DFT results

## CaZrSeO6 [P312], on the lattice of CaZrTeO6
r²SCAN results
second-order elastic constant C33: 91.27 GPa
second-order elastic constant C44: 31.93 GPa
Voigt-Reuss-Hill Poisson ratio ν_VRH: 0.265
speed of sound (longitudinal, polycrystalline): 5.872 km/s
aggregate shear-wave velocity V_S: 3.320 km/s
elastic Debye temperature θ_D: 459.2 K

## hafnium palladium antimonide Hf2PdSb3 [P-4m2]
r²SCAN results
second-order elastic constant C33: 178.5 GPa
second-order elastic constant C44: 28.16 GPa
Voigt-Reuss-Hill Poisson ratio ν_VRH: 0.339
speed of sound (longitudinal, polycrystalline): 3.979 km/s
aggregate shear-wave velocity V_S: 1.965 km/s
elastic Debye temperature θ_D: 234.1 K